DFT results

compound, method, remark, ΔE_form [eV atom⁻¹]
amorphous As35Ge10Se35.8Te19.2, r²SCAN+D3, a learned potential made the glass, -0.005
"glassy Si–Ti–O–N (33.3 at.% Si, 1.8 at.% Ti, 54.5 at.% O and 10.4 at.% N)", DFT-r2SCAN, a learned potential made the glass, -2.556
"glassy Si–Al–Ti–O–N (26.9 at.% Si, 7.6 at.% Al, 1.8 at.% Ti, 52.8 at.% O and 10.8 at.% N)", DFT-r2SCAN, a learned potential made the glass, -2.576
glassy GaGeTeSe (atomic ratio Ga:Ge:Te:Se = 13:36:40.8:10.2), r²SCAN+D3, a learned potential made the glass, -0.078
amorphous As22Ga13S65, r²SCAN+D3, a learned potential made the glass, -0.226
amorphous Si70Ta30 oxynitride with 18% N, DFT-r2SCAN, a learned potential made the glass, -2.503
glassy Al28.1Si9.9O62, DFT-r2SCAN, a learned potential made the glass, -3.051
glassy Sr19.6Si10.9Al8.4Y2.9O58.2, DFT-r2SCAN, a learned potential made the glass, -3.208